trigonal AcCdSnH in P3m1 by r2SCAN+rVV10, averaged at 300 K -> mean hole mass 0.14 mₑ
Ti2Nb3S2 in I4/mmm by r2SCAN -> spin polarisation of the current, negative for the minority spin 0.0 %, lowest plasma frequency of any direction 1.03 eV, highest plasma frequency of any direction 5.20 eV, resistivity times mean free path 13.5 10⁻¹⁶ Ω m², product of resistivity and mean free path along the best axis 9.2 10⁻¹⁶ Ω m², resistivity times mean free path, along the worst axis 184.6 10⁻¹⁶ Ω m²